Simulation summary

Q: What does r²SCAN+rVV10 give for Bi7Na3K3Te14 (P3m1)?
A: The net magnetization is 0.00 Bohr magnetons per atom.

Q: What does r2SCAN give for TaMo2Ga2B4 (P42/mmc)?
A: The net magnetization is 0.00 Bohr magnetons per atom.

Q: What does r2SCAN give for Sc2SiS (Cmcm)?
A: The net magnetization is 0.00 Bohr magnetons per atom.

Task: estimate the r2SCAN result for InLi3SiTeSe4 (P2_1).
Answer: net magnetization 0.00 Bohr magnetons per atom

Task: estimate the r2SCAN result for Ta5CN4 (Amm2).
Answer: net magnetization 0.03 Bohr magnetons per atom

Task: estimate the r2SCAN result for VSrSi2O6 (C2/c).
Answer: net magnetization 0.00 Bohr magnetons per atom

Task: estimate the r2SCAN result for SnZn19CuGe19N40 (P1) (remark: the magnetic order is undecided).
Answer: net magnetization 0.01 Bohr magnetons per atom

Q: What does PBEsol give for Sr(NO3)2 (strontium dinitrate) (Pa-3)?
A: The net magnetization is 0.00 Bohr magnetons per atom.

Task: estimate the r²SCAN+D3 result for OsI3 (osmium(III) iodide) (P6_3/mcm).
Answer: net magnetization 0.00 Bohr magnetons per atom

Q: What does HSEsol give for Mg31BAsSe31 (R3m)?
A: The net magnetization is 0.00 Bohr magnetons per atom.

Q: What does HSEsol give for AlCaSr2O4F (Ima2)?
A: The net magnetization is 0.00 Bohr magnetons per atom.

Q: What does r2SCAN give for Mo2FeBa3O12 (C2/c)?
A: The net magnetization is 0.00 Bohr magnetons per atom.

Q: What does r²SCAN+rVV10 give for BaAs2 (P2_1/c)?
A: The net magnetization is 0.00 Bohr magnetons per atom.

Q: What does r²SCANh give for thoreaulite (Ta2SnO6)?
A: The net magnetization is 0.00 Bohr magnetons per atom.

Q: What does r2SCAN give for AcCsS2 (P6_3/mmc)?
A: The net magnetization is 0.00 Bohr magnetons per atom.

Q: What does r2SCAN give for BiAl2Pd2Ir (P4/nmm)?
A: The net magnetization is 0.00 Bohr magnetons per atom.

Q: What does r2SCAN give for ordered Cs0.5Rb0.5Sc3Hf4N8 (P2/m)?
A: The net magnetization is 0.00 Bohr magnetons per atom.

Task: estimate the r2SCAN result for Zr4BaN6 (P2/m).
Answer: net magnetization 0.00 Bohr magnetons per atom

Q: What does HSE06 give for TmCuO2 (P63/mmc) (remark: 4f moments left out)?
A: The net magnetization is 0.00 Bohr magnetons per atom.

Q: What does r2SCAN give for Ga17Ru6Sc6 (Fm-3m)?
A: The net magnetization is 0.00 Bohr magnetons per atom.

Q: What does r2SCAN give for CdLi2SiSe4 (Pnma)?
A: The net magnetization is 0.00 Bohr magnetons per atom.

Q: What does r2SCAN give for Zr7TiNi8BAs7 (Cm)?
A: The net magnetization is 0.00 Bohr magnetons per atom.

Q: What does r2SCAN give for IrCo6CrAs24 (P-1) (remark: the magnetic order is undecided)?
A: The net magnetization is 0.00 Bohr magnetons per atom.

Task: estimate the r²SCAN+rVV10 result for W3Te2Se4 (Cmcm).
Answer: net magnetization 0.00 Bohr magnetons per atom